- amorphous In-Ga-Zn oxide (In:Ga:Zn = 1:4:1), Ga atom (bonded to 4 O; 3.89 Å from the defect) at interstitial H (charge -1; as H on metal; nearest metals Ga at 1.6 Å, Ga at 1.7 Å, Ga at 2.9 Å, Ga at 3.1 Å and Ga at 3.2 Å): DFT-r2SCAN (remark: such values missed their lab check; a learned potential made the glass; usually not the lowest form at this charge) ⁷¹Ga quadrupolar coupling constant C_Q -17.4 MHz, asymmetry η$_{Q}$ of the quadrupole coupling tensor 0.69
- amorphous mixed oxide of indium, gallium and zinc in the atomic proportions 1:1:4, Zn atom (bonded to 4 O; 3.24 Å from the defect) at an O vacancy holding one H (charge +1; as H on metal; the missing O was bonded to 1 Ga and 2 Zn; nearest metals Ga at 1.7 Å, Zn at 1.9 Å, Zn at 2.9 Å, Ga at 3.4 Å and Zn at 3.4 Å): HSE06 on r2SCAN geometries (remark: such values missed their lab check; a learned potential made the glass) ⁶⁷Zn C_Q 15.0 MHz
- H/Si(100)-(2×1) with H-Si-Si-H dimers, etch step (*Si)2(*SiH)SiI + HI(g) → (*Si)2SiI2 + *SiH2 (HI breaking the Si-Si dimer bond), lateral cell size: 1.18 nm²: r2SCAN+rVV10 change in outward dipole moment per cell after the reaction step and removal of any gaseous product, relative to the surface before the step 0.07 e Å
- slab model of the orthorhombic Pca21 ZrO$_{2}$ (011) surface (free-standing, 8 cation layers), polar axis along c, 1 × (O → 2 F) per face per 38 Å² cell, face polarity as cut: PBEsol on r2SCAN+rVV10 geometries (remark: not checked against measurements; the film left that phase as it relaxed, and what it became depends on the search; rough, as the bare film leaves this phase) total-energy change per oxygen atom of the bare film replaced by 2 F, with uptake of HF and release of H$_{2}$O (exothermic if negative) -1.924 eV
- amorphous SiO2 with 4.1 OH per nm², Mo(CO)6 adsorbed on a full inhibitor layer of butyltrihydroxysilane (bound by Si(nBu)(OH)3 + H* → SiC4H11O2* + H2O; 2.8 per nm²), less one molecule per cell,, 1.45 nm² cell: transition-state theory on HSE06-D3(BJ)//r2SCAN+rVV10 (remark: not checked against measurements; one patch of a glass that a learned potential made; the slab has a lower form; with estimated vibrations) k$_{B}$ T² d ln k$_{des}$/dT for molecular desorption at 250 °C 0.73 eV, 150 °C rate constant for desorption as the intact molecule, as log10(k/s⁻¹) 7.7, 250 °C rate constant for desorption as the intact molecule, as log10(k/s⁻¹) 9.4, 350 °C rate constant for desorption as the intact molecule, as log10(k/s⁻¹) 10.5
- amorphous mixed oxide of indium, gallium and zinc in the atomic proportions 4:2:3, O atom (bonded to 1 In, 1 Ga and 1 Zn at 1.82 to 2.07 Å), pristine, quenched model 3: LAK on r2SCAN geometries (remark: such values missed their lab check; a learned potential made the glass) C_Q (e²qQ/h) of ¹⁷O 3.90 MHz
- isolated system of one neutral niobium atom and one neutral cesium atom, lowest state found, referenced to the free atoms: scalar-relativistic r2SCAN (remark: not checked against measurements) potential energy of interaction with the atoms 1.4 Å apart 59.60 eV, potential energy of interaction with the atoms 1.5 Å apart 40.21 eV, potential energy of interaction with the atoms 1.6 Å apart 27.11 eV, potential energy of interaction with the atoms 1.8 Å apart 12.06 eV, potential energy of interaction with the atoms 2 Å apart 5.060 eV, potential energy of interaction with the atoms 2.2 Å apart 1.793 eV
- β-Si3N4(0001) with 6.0 NH2 and 6.0 NH per nm², Si atom (in C4H11NSi; bonded to 2 H and N, and to N of the surface) of the adsorbed product of the step N-SiH2(NEt2)* + H → N-SiH2(NEtCHMe)* + H2 (earlier: SiH2(NEt2)2 binds at N-H and loses NEt2 as HNEt2), coverage 0.67 per nm²: r2SCAN+rVV10 (remark: the product may have lower forms) bonded Si–H distance 1.49 Å, bonded Si–N distance 1.75 Å, bond length between adsorbate Si and surface N 1.70 Å, height along the surface normal, measured from the adsorbate-free slab's topmost heavy atom 1.6 Å
- InGaZnO$_{4}$ in a low-density amorphous state at 5.53 g/cm³, O atom (bonded to 2 In and 1 Ga; 3.99 Å from the defect) at an O vacancy holding two H (charge 0; as two H on metals; the missing O was bonded to 1 Ga and 2 Zn; nearest metals Zn at 1.7 Å, Ga at 2.2 Å, Zn at 2.6 Å, Zn at 3.3 Å and Ga at 3.7 Å): LAK on r2SCAN geometries (remark: such values missed their lab check; a learned potential made the glass; includes a lasting rearrangement of the glass) C_Q (e²qQ/h) of ¹⁷O 5.48 MHz
- F-transfer step from adsorbed SiF(CH$_{3}$)$_{3}$ to the Ru(0001) surface, SiF(CH$_{3}$)$_{3}$* → Si(CH$_{3}$)$_{3}$* + F*: RPBE//rev-vdW-DF2 (remark: not checked against measurements) surface reaction energy ΔE, each adsorbate in its own cell 0.94 eV
- polar Pca2₁ phase of Hf$_{0.5}$Zr$_{0.5}$O$_{2}$ with 6.25 cat.% Al and compensating vacancies on 1.56% of O sites, fully relaxed, single Hf$_{15}$Zr$_{15}$Al$_{2}$O$_{63}$ SQS: r2SCAN+rVV10 volume per cation 33.21 Å³, mean anion polar displacement (fluorite reference) 0.235 Å
- gas-phase dissociative ionization e⁻ + Mo(O)EtCl → MoOCl + C2H5⁺ + 2 e⁻: B2GP-PLYP-D3(BJ)//ωB97X-D3(BJ) (remark: not checked against measurements; a ground state's spin is unsure) thermodynamic energy threshold E$_{thr}$ at 0 K 10.82 eV
- amorphous mixed oxide of indium, gallium and zinc in the atomic proportions 2:1:1, O atom (bonded to 4 In; 2.99 Å from the defect) at interstitial H (charge -1; as H on metal; nearest metals In at 1.8 Å, In at 1.9 Å, Ga at 2.8 Å, In at 3.4 Å and Ga at 3.5 Å): DFT-r2SCAN (remark: not checked against measurements; a learned potential made the glass; usually not the lowest form at this charge; without the cell's charged background, about 0.2 eV higher per unit of positive charge; with the core hole its sign may differ) O 1s binding energy shift without final-state effects, relative to the O average in the defect-free film -0.20 eV, O 1s BE shift (initial state only, same atom, defective minus pristine) -0.14 eV
- Cu (copper) (Fm$\bar{3}$m), Ag_Cu + N_i defect complex, supercell size: 108 sites: DFT-r2SCAN (remark: not checked against measurements) maximum binding energy among the configurations examined (attraction positive) 0.099 eV
- reaction RhCp(CO)2(g) + 17/6 H2(g) → Rh(s) + 2/3 CpH(g) + 2 CO(g) + 5/3 CH4(g): CCSD(T) with measured sublimation enthalpies enthalpy change of the reaction at 298 K -1.05 eV
- wurtzite AlN, (0001) film at -3% biaxial strain: DFT-r2SCAN (remark: the same calculation in r2SCAN+rVV10 missed its lab check) ε$_{xx}$^∞ (x ⊥ c) 4.11, ε$_{zz}$^∞ (z ∥ c) 4.37
- fluorinated α-Al2O3(1-102), with 8.2 terminal F and 8.2 bridging F per nm²: PBEsol ΔSCF on r2SCAN+rVV10 geometries (remark: its lab check passed, but had no case like this; the surface is metastable, as it has a lower form) O 1s core-level binding energy of an interior atom about 6 Å below the surface (relative to vacuum, calibrated against one experimental peak) 540.98 eV
- amorphous Ta$_{2}$O$_{5}$ with 4.7 OH per 100 Å² of surface, reaction O-H* + MoO2Cl2 → O-MoO2Cl* + HCl at a full inhibitor layer of (dimethylamino)trimethylsilane (bound by SiMe3(NMe2) + H* → SiC3H9* + C2H7N; 3.9 per nm²), less one molecule per cell,, 1.27 nm² periodic slab model: rev-vdW-DF2//r2SCAN+rVV10 (remark: not checked against measurements; one patch of a glass that a learned potential made; the slab has a lower form) energy of the transition state with respect to the separated reactants 0.25 eV, transition-state energy relative to the adsorbed state 0.85 eV, shift of the transition-state energy by the inhibitor, inhibited less uninhibited surface, each at its best site 1.38 eV, reaction energy before product desorption, relative to the separated reactants -0.49 eV, energy of the separated products relative to the separated reactants -0.18 eV
- gas-phase reaction cyclo[C(CH2CH3)CH2CH2CH2CH2CH] → cyclo[C(CH2CH3)CH2CH2CH2CHCH] + H: ωB97M(2)//PBE0-D3(BJ) (remark: not checked against measurements) molar enthalpy of reaction at 298 K 351.5 kJ/mol
- NiSi (nickel monosilicide) (Pnma), Ga atom occupying a Ni lattice site: DFT-r2SCAN Ω$_{rel}$ (supercell size: 192 sites) 8.2 Å³, nearest defect atom–Si distance 2.42 Å, Bader net charge of the gallium atom forming the defect 0.22 e
- the gas-phase reaction Mo(OiPr)4 → Mo(OH)(OiPr)3 + propene: ωB97M-V//PBE0-D3(BJ) (remark: not checked against measurements; a ground state's spin is unsure) reaction enthalpy change, ΔH$_{rxn}$ (298 K) 71.5 kJ/mol, Gibbs free energy of reaction at 298 K and 1 bar 17 kJ/mol, Gibbs free energy of reaction at 500 K and 1 bar -23 kJ/mol, Gibbs free energy of reaction at 700 K and 1 bar -63 kJ/mol
- an adlayer of Cp on Si-terminated CoSi2(111), 1.12 nm² cell: r2SCAN+rVV10//rev-vdW-DF2 (remark: not checked against measurements; lies above a mixture of thinner and denser layers in rev-vdW-DF2; the thin slab's top layer has slid) adsorbate formation energy averaged over the layer, 4.5 nm⁻², with chemical potentials set by CH$_{4}$(g) and H$_{2}$(g) 6.52 eV
- amorphous oxide of In and Ga in the atomic ratio 3:1, O atom (bonded to 2 In and 1 Ga; 3.47 Å from the defect) at an O vacancy holding one H (charge +1; as H on metal; the missing O was bonded to 1 In and 2 Ga; nearest metals Ga at 1.8 Å, Ga at 2.2 Å, In at 2.3 Å, In at 3.2 Å and Ga at 3.2 Å): LAK on r2SCAN geometries (remark: such values missed their lab check; a learned potential made the glass) C_Q (e²qQ/h) of ¹⁷O 4.60 MHz
- hydrogenated amorphous silicon nitride (SiN:H) with 20% H (modelled as Si44N62H26), one He atom, at one cell's lowest site, centred 2.25 Å from the nearest atom of the undisturbed glass, closest contact He to H 2.29 Å, at rest: r2SCAN+rVV10 (remark: the glass is a bond-switching model) highest harmonic frequency of the guest (host atoms fixed) 230 1/cm, 2nd highest harmonic frequency of the guest (host atoms fixed) 140 1/cm, 3rd highest harmonic eigenfrequency of the guest with the glass immobilised 80 1/cm
- gas-phase dissociation ZrMeF2⁺ → ZrF2 + CH3⁺: ωB97M-V//ωB97X-D3(BJ) (remark: not checked against measurements; a ground state's spin is unsure) dissociation energy at 0 K 5.74 eV
- methyl-terminated OSG (SiCOH) with Me/Si = 1.0 (Si$_{22}$C$_{22}$O$_{33}$H$_{66}$ cell), reaction Si-CH3 + HF → Si-F + CH4 of one molecule with one Si-CH3 bond, scission of one 1.86 Å bond chosen for its low-lying transition state, with 2 O and 2 C around the attacked silicon and 3 H and 1 Si around the leaving carbon, whose other bonds lie 110°, 111° and 112° from it: r2SCAN+rVV10 (remark: this method missed its lab check on reaction energies; the glass is a bond-switching model) reaction energy ΔE (from the isolated molecule and bare glass, byproduct released as gas, negative if favorable) -1.68 eV
- N_O in amorphous Ga-Zn oxide (Ga:Zn = 1:1), oxygen position formerly bound to one gallium (1.91 Å) and three zinc atoms (1.98, 2.00, 2.02 Å): DFT-HSE06 (remark: a learned potential made the glass; not checked against measurements, and a related check on crystals missed; one site in one model) trap level E$_{t}$ − E$_{v}$ (1+/1−) 1.67 eV
- CH$_{3}$CCC(CH$_{3}$)O adsorbed on NiAl(110) exposing both Al and Ni atoms: r2SCAN+rVV10//rev-vdW-DF2 (remark: the same calculation in rev-vdW-DF2 missed its lab check) adsorbate binding energy (negative = attractive) -2.99 eV, ΔE$_{f}$ (vs. CH$_{4}$(g), H$_{2}$O(g), H$_{2}$(g)) 5.31 eV
- unsupported 6-cation-layer HfO$_{2}$ (001) slab cleaved from the tetragonal P42/nmc phase, indexing cell: 3.6 × 3.6 × 5.2 Å, adsorbate: O (as peroxide), coverage per face: 1 O per 25 Å² cell: r2SCAN+rVV10 (remark: the same calculation in HSE06 missed its lab check; it may have no barrier to the lower form; only metastable; the k-mesh can miss a band edge) ionisation energy I from bulk E$_{v}$ at the face with higher E$_{vac}$ 8.30 eV, ionization energy from the bulk VBM at the surface with the lower vacuum level 8.19 eV
- SiCl$_{2}$CH$_{3}$* → CH$_{3}$* + SiCl$_{2}$* on Si-terminated C54-TiSi$_{2}$(111): r2SCAN+rVV10//rev-vdW-DF2 (remark: the same calculation in rev-vdW-DF2 missed its lab check) activation energy from the adsorbed reactant 0.88 eV
- the aqueous cleavage of the Si-Ge bond of Si(GeH3)(OH)2-GeH3 (a cluster model of SiGe) by water, 3 further explicit waters, in pure water, associative path: r2SCAN-D4/SMD//B3LYP-D4 (remark: this method missed its lab check; the change with temperature is unreliable; ωB97M-V's barriers for Ge and SiGe are far above those from measured etch rates) lg(k/s⁻¹) per bond from Eyring theory in pure H2O at 80 °C 1.7, lg(k/s⁻¹) per bond from Eyring theory in pure H2O at 160 °C 2.0
- MgO (Fm-3m), P on O's site, in its lowest form at each charge: DD-r2SCAN (remark: the supercell may bias an open shell's anisotropy; not checked against measurements) change in formation energy per unit tensile biaxial strain in the (001) plane for charge state +1 with the Fermi level at the valence band maximum -293 meV/%, strain derivative of the defect formation energy for uniaxial stress along [110] (tensile strain positive), charge state +1, E$_{F}$ at the VBM, minimum over defect orientations -174 meV/%, maximum strain derivative of the defect formation energy over orientations, uniaxial tension along [110], charge state +1, Fermi level at the VBM -101 meV/%